At the hybrid DFT (HSE06) level, Cr1 In2 Se6 Zr2 in C2/m shows a computed energy band gap of 0.41 eV.
At the hybrid DFT (HSE06) level, Cd1 Cl2 Cs2 I2 in I4/mmm shows a computed energy band gap of 3.41 eV.
According to r2SCAN+rVV10, I3 Nb1 Te1 in P2/c has a computed energy band gap of 0.66 eV.
At the hybrid DFT (HSE06) level, Ni1 Pt3 in C2/m shows a computed energy band gap of 0.00 eV.
At the hybrid DFT (HSE06) level, Sc3SnS6 in R-3 shows a computed energy band gap of 0.77 eV.
At the hybrid DFT (HSE06) level, Cu3 F8 Ga1 in C2 shows a computed energy band gap of 0.00 eV.
At the DFT (r2SCAN) level, ZrCu in Pnma shows a computed energy band gap of 0.00 eV.
According to hybrid DFT (HSE06), Ba2AgAuBi2 in P-6m2 has a computed energy band gap of 0.00 eV.
At the hybrid DFT (HSE06) level, Cr1 K1 P2 S6 Se1 in C2 shows a computed energy band gap of 3.04 eV.
According to DFT (r2SCAN), Co3 Si5 Zr2 in Ibam has a computed energy band gap of 0.00 eV.
According to hybrid DFT (HSE06), scheelite-type NaNdMo2O8 (remark: 4f levels left out) has a computed energy band gap of 4.85 eV.
At the hybrid DFT (HSE06) level, Fe4 Ga1 O12 Y3 in I-42d shows a computed energy band gap of 3.66 eV.